## TaVMoO8 (Cm)
r²SCAN results
shortest distance from O to its first shell of neighbours: 1.607 Å
longest distance from O to its first shell of neighbours: 2.108 Å